{"formula": "N2PbSiTi4", "sg": "P2/m", "xc": "HISS", "computed band gap [eV]": 0.00}
{"formula": "C3S8", "sg": "P-1", "xc": "r2SCAN+rVV10", "computed band gap [eV]": 1.52}
{"formula": "BiInNi3Pd", "sg": "P-6m2", "xc": "HISS+SOC", "computed band gap [eV]": 0.00}
{"formula": "kesterite CdCu2GeSe4", "case": "on the lattice of MgCu2GeSe4", "xc": "hybrid DFT (HSE06)", "computed band gap [eV]": 1.13, "lab value": "unstrained CdCu2GeSe4 (α, stannite type, I-42m): band gap 1.29 eV"}
{"formula": "alpha-cristobalite GeO2", "sg": "P4_12_12", "case": "+3.6% shear strain between [100] and [001]", "xc": "MGGAC", "computed band gap [eV]": 4.75, "lab value": "unstrained GeO2 (rutile, P42/mnm): band gap 4.68 eV"}
{"formula": "C18H8N4O2", "sg": "C2/m", "xc": "HSE06+D3(BJ)", "computed band gap [eV]": 2.81}
{"formula": "Pt2S6Ti", "sg": "P-31m", "xc": "hybrid DFT (HSE06)", "computed band gap [eV]": 1.66}
{"formula": "CoIr2W", "sg": "Amm2", "xc": "HSE12s", "computed band gap [eV]": 0.00}